Formula, Space group, Case, Functional, Remark, ¹⁷⁷Hf Fermi contact hyperfine interaction [MHz], Axial part (A∥ − A_iso)/2 of the ¹⁷⁷Hf hyperfine tensor [MHz]
monoclinic HfO2, "P2_1/c, #14", "pair made of a C substitutional on O and a Ta substitutional on Hf (C_O–Ta_Hf), charge -2, spin 1/2, on the O site with 4 Hf at a mean 2.20 Å, about C1 symmetry, nucleus: Hf with 6 O at 2.06 to 2.27 Å and 1 C at 2.19 Å, 3.42 Å from the atom with the most spin", DD-PBE0 on HSE06 geometries, hardly checked against measurements for such a metal; the isotropic part lacks core polarization, 11.8, -0.98